Computed values

formula & symmetry & case & functional & remark & result \\
\hline
Bi1 Sb1 Te3 & P2/m, No. 10 & tungsten at an interstitial site, chemically ordered alloy & r2SCAN+rVV10 & the spin is unsure; a lower state may be missing & unpaired electrons (charge +3) 3; unpaired electrons (charge +2) 2; unpaired electrons (charge 0) 0.0; local moment on the W atom (charge +3, in its PAW sphere) 2.08 μB; local moment on the W atom (charge +2, in its PAW sphere) 1.50 μB \\
oxidative attack of CH3C(O)OOH on the Si–H bond of the SiGeSn model cluster Si(SiH3)(SnH3)(OH)-H in aqueous solution & - & 3 extra explicit H2O, [etchant] = 1 M, multistep oxidation pathway & PBE0-D3(BJ)/SMD//B3LYP-D4 & this method missed its lab check & Gibbs energy of the first intermediate relative to the separated reactants (adduct, 25 °C) 60.3 kJ/mol; Gibbs energy of the second transition state relative to the separated reactants (2 H transfers, 25 °C) 69.1 kJ/mol; Gibbs energy of the second intermediate relative to the separated reactants (adduct, 25 °C) 33.9 kJ/mol; Gibbs energy of the third transition state relative to the separated reactants (H-O forms, Si-H breaks, O-O breaks and 3 H transfers, 25 °C) 81.7 kJ/mol \\
hydroxyl-terminated hexagonal La2O3(0001) with a surface OH density of 10.0 nm⁻² & - & C atom (bonded to O and 2 C, and to O of the surface) of intact adsorbed hexafluoroacetylacetone (enol), surface coverage 0.83 nm⁻² & r2SCAN ΔSCF on r2SCAN+rVV10 geometries & not checked against measurements; one of several forms of this termination; the surface is metastable, as it has a lower form; a bond of the surface opens; a little less sure, as it converged slowly & core-level C 1s binding-energy shift (relative to C bonded to O and 2 C in gaseous Hhfac, 1.23, 1.43 and 1.54 Å from its heavy neighbours) -2.45 eV; final-state (screening) part of the C 1s shift (relative to C bonded to O and 2 C in gaseous Hhfac, 1.23, 1.43 and 1.54 Å from its heavy neighbours) -1.07 eV \\
gaseous InMe(NMe2) & - & name: (dimethylamido)(methyl)indium & G0W0@ωB97X-D3(BJ)//ωB97X-D3(BJ) & not checked against measurements & binding energy of occupied level 1 (counted from the highest, with levels of like energy grouped) 7.4 eV; binding energy of occupied level 2 (counted from the highest, with levels of like energy grouped) 7.8 eV; binding energy of occupied level 3 (counted from the highest, with levels of like energy grouped) 9.7 eV; binding energy of occupied level 4 (counted from the highest, with levels of like energy grouped) 10.3 eV; binding energy of occupied level 5 (counted from the highest, with levels of like energy grouped) 12.1 eV; binding energy of occupied level 6 (counted from the highest, with levels of like energy grouped) 12.6 eV \\
diamond cubic silicon & Fd-3m, No. 227 & sulfur substitutional, charge +1, spin 1/2, about Td symmetry, nucleus: Si with 4 Si at 2.36 to 2.37 Å, 5.87 Å from the atom with the most spin, mean of 12 alike & PBEsol on HSE06 geometries & - & net spin on the atom (in its Voronoi cell) 0.006 electrons \\
melt-quenched amorphous InGaZnO4 (quench rate 3 K/ps) & - & In atom (bonded to 5 O; 3.90 Å from the defect) at an O vacancy with one H 2.1 Å away (charge -1; as H on metal; the missing O was bonded to 2 In, 1 Ga and 1 Zn; the metals nearest to the vacant site are In at 1.3 Å, In at 2.1 Å, Ga at 2.3 Å, Zn at 2.7 Å and Ga at 3.4 Å) & HSE06 on r2SCAN geometries & such values missed their lab check, which had only other elements; a learned potential made the glass; metals trap two of the electrons, and in HSE06 such forms are almost never as stable as charge +1 & quadrupole coupling C_Q of ¹¹⁵In -257 MHz \\
nickel disilicide & Fm-3m, No. 225 & random distribution of F on the Si sublattice, defect-to-lattice-site ratio 12.1:100, corresponding to 18% of the silicon positions & r2SCAN on PBEsol geometries & the lattice partly rebuilt itself on relaxing; not fully relaxed & rough share of the projected density of states at the Fermi level (on Ni) 69 %; rough share of the projected density of states at the Fermi level (on Si) 26 %; rough share of the projected density of states at the Fermi level (on F) 4 % \\
Ga segregated at the Σ9 (114)[1-10] symmetric tilt grain boundary in bcc Mo & - & one impurity atom per 0.84 nm² & r2SCAN & only its sign was checked against measurements & Rice-Wang change in the work of separation per solute atom (negative if embrittling) (solute left where the cleavage finds it) -0.99 eV; change in the work of separation per area (solute left where the cleavage finds it) -0.19 J/m² \\
NbN & P-6m2 & dissolved Ge, rich limits set by the pure elements or spontaneous vacancies, ignoring other compounds & optB86b-vdW on r2SCAN geometries & the same calculation in r2SCAN missed its lab check & equilibrium activation energy of diffusion by Nb vacancies, from its most stable site (Nb-rich) 6.60 eV; equilibrium activation energy of diffusion by Nb vacancies, from its most stable site (N-rich) 3.25 eV \\
gaseous Ge(OH)(dmamp) & - & name: (1-dimethylamino-2-methyl-2-propoxo)(hydroxo)germanium & binary-encounter-Bethe (BEB) theory on Hartree-Fock orbitals with an ωB97M-V threshold & this method missed its lab check & peak total electron-impact ionization cross section 23.5 Å² \\
o-Hf0.5Zr0.5O2(100) on a-Al2O3 & - & O atom (bonded to 1 Al at 1.76 Å, 1 Hf at 2.09 Å and 1 Zr at 2.12 Å; 5.1 Å from the defect's centre; 0.1 Å into the orthorhombic Hf0.5Zr0.5O2 from the interface) at interstitial O (charge 0; 4.1 Å into the amorphous Al2O3 from the interface) in a stack & PBEsol ΔSCF on HSE06 geometries & atoms' shifts narrowly missed their lab check; one small model of the interface; the alloy is an ordered stand-in; a lower structure may be missing & core-level O 1s binding-energy shift (relative to the mean line inside the orthorhombic Hf0.5Zr0.5O2 without the defect) 0.05 eV; initial-state part of the O 1s shift (relative to the mean line inside the orthorhombic Hf0.5Zr0.5O2 without the defect) -0.39 eV; final-state (screening) part of the O 1s shift (relative to the mean line inside the orthorhombic Hf0.5Zr0.5O2 without the defect) 0.44 eV \\
the gas-phase ligand exchange Ru(acac)2(CO)2 + Al(CH3)3 → Ru(acac)(CH3)(CO)2 + Al(acac)(CH3)2 & - & acac: acetylacetonate & ωB97M-V//ωB97X-D3(BJ) (ωB97X-V for some structures) & not checked against measurements & activation enthalpy at 298 K (from separated reactants, singlet path) 12.6 kJ/mol \\
amorphous In-Ga-Zn oxide (In:Ga:Zn = 1:1:2) & - & Zn atom (bonded to 4 O; 2.77 Å from the defect) at an O vacancy holding two H (charge +2; as one H on metal and a hydroxyl; the missing O was bonded to 1 Ga and 2 Zn; nearest metals Ga at 1.9 Å, Zn at 2.0 Å, Zn at 2.5 Å, Ga at 3.3 Å and Zn at 3.4 Å) & r2SCAN & such values missed their lab check; a learned potential made the glass & quadrupole coupling C_Q of ⁶⁷Zn 29.4 MHz; field-gradient asymmetry η 0.33 \\
SiC (polytype 3C, space group F-43m, dopant Mg, Si-site dopant occupancy 6.25%, concentration 3.0×10²¹ cm⁻³) & - & periodically doped with neutral impurities, r2SCAN cell parameters from before doping, excluding SOC & LAK on r2SCAN geometries & not checked against measurements; its carriers are neither clearly free nor bound & shift of the conduction band edge on doping (aligned at the host's cores) 0.186 eV; spectral weight kept by the conduction band edge 97 %; share of the conduction band edge on Mg 1.7 %; spin splitting of the conduction band edge (minority minus majority) -0.007 eV \\
2H-aluminum nitride & - & antimony substitutional on nitrogen, spin state with total moment 1 μB for defect charge +1 and 0 μB for defect charge 0 & HSE06 & the carrier changes its orbital on the way; from an extrapolated curve; such barriers missed their lab check, and real ones can be far lower & classical capture barrier from the configuration-coordinate curves (hole capture at charge 0) 0.57 eV \\
monoclinic hafnium oxide & P21/c, No. 14 & silicon substitutional on hafnium next to copper at an interstitial site, charge +2, spin 1/2, about C1 symmetry, nucleus: O with 1 Cu at 1.95 Å and 3 Hf at 2.13 to 2.27 Å, 1.95 Å from the atom with the most spin & r2SCAN on HSE06 geometries & in a test radical the isotropic part was over 25% off the all-electron value & isotropic ¹⁷O hyperfine coupling a -39.3 MHz; axial ¹⁷O hyperfine coupling b (A∥ = a + 2b) -16.5 MHz \\
rhodium silicide & Pnma, No. 62 & aluminum diffusion by exchange with a vacancy, Si-site species + V_Si pair, cell setting with b < a < c & RPBE on r2SCAN geometries & the same calculation in r2SCAN missed its lab check & activation energy of diffusion at a fixed vacancy concentration 0.79 eV \\
Si52N56H16 model of Si-rich a-SiN:H with 13% hydrogen content & - & one H2 molecule, at one cell's bottleneck, in a ring of 7 Si and 5 N atoms, centred 1.3 Å from the nearest atom of the undisturbed glass, closest contact H to H 1.54 Å, at the transition state & r2SCAN+rVV10 & the glass is a bond-switching model & Bader charge of the molecule -0.08 e; bond length in the molecule 0.746 Å; largest displacement of an atom of the glass 0.78 Å; strain energy of the glass 0.91 eV \\
(101) face of alpha-cristobalite (SiO2) bearing 4.9 NH2 groups per square nanometer & - & Cl atom (no bond to the surface; accepting 3 H bonds from N) of reacted HCl (split into Cl (with no bond to the surface) and H (on N)), surface coverage 0.61 nm⁻² & PBEsol ΔSCF on r2SCAN+rVV10 geometries & not checked against measurements; one of several forms of this termination; the surface is metastable, as it has a lower form; other products may be lower & core-level Cl 2p3/2 binding-energy shift (relative to Cl bonded to H in gaseous HCl) -5.93 eV \\
F-on-N substitution near the Si3N4/polar GaN interfaces & - & 3.2 Å deep in GaN, interface 1, Ga-face (0001) GaN/Si3N4 & r2SCAN & one site in one model; the same calculation in HSE06 missed its lab check & transition level above valence band of GaN (+2/0) 1.94 eV \\
gas-phase abstraction Ti(CH3CH(CH3)O)4 + H → Ti(CH3CH(CH2)O)(CH3CH(CH3)O)3 + H2 & - & - & transition-state theory with Eckart tunneling on ωB97M-V//ωB97X-D3(BJ) & not checked against measurements & log10 of the reaction probability per collision (100 °C, high-pressure limit) -7.7; log10 of the reaction probability per collision (200 °C, high-pressure limit) -6.6; log10 of the reaction probability per collision (300 °C, high-pressure limit) -5.8; log10 of the reaction probability per collision (400 °C, high-pressure limit) -5.3 \\
tantalum & Im-3m, No. 229 & random distribution of Nb on the Ta sublattice, c = 25.0/100 per lattice site & PBEsol & - & density of states at the Fermi level 1.3 states/(eV atom) \\
the reaction Si3H8* → SiH3SiH2* + SiH3* on Si-terminated C54-TiSi2(111) precovered with 10.3 CH3 per nm² & - & 1.36 nm² cell & harmonic transition-state theory on rev-vdW-DF2 & this method missed its lab check on clean surfaces' barriers; the layer has a lower arrangement that the search missed; the surface itself rearranges; may include a further rebuilding of the surface; only an estimate, as no saddle converged & log10 of the reaction probability per collision from the gas (300 °C, if the layer doesn't block it) -25.2 \\
alpha-Al2O3 & R-3c & Ca on Al's site, charge +2, spin 3/2, about C3 symmetry, nucleus: Al with 6 O at 1.82 to 1.99 Å, 3.25 Å from the atom with the most spin, mean of 3 alike & r2SCAN on HSE06 geometries & the ground state is unsure & quadrupole coupling eQVzz/h of ²⁷Al 2.69 MHz; net spin on the atom (in its Voronoi cell) -0.003 electrons \\